{"formula": "CaYZnGa", "sg": "F-43m", "xc": "DFT (r2SCAN)", "Ca 3d PDOS at E_F (states/eV/Ca atom)": 0.42, "Y 4d PDOS at E_F (states/eV/Y atom)": 0.61, "Zn 3d PDOS at E_F (states/eV/Zn atom)": 0.005, "Ga 4s PDOS at E_F (states/eV/Ga atom)": 0.026, "Ga 4p PDOS at E_F (states/eV/Ga atom)": 0.18}
{"formula": "Sr₂Au₃", "sg": "Immm", "xc": "DFT (r2SCAN)", "Sr 4d PDOS at E_F (states/eV/Sr atom)": 0.51, "Au 5d PDOS at E_F (states/eV/Au atom)": 0.048}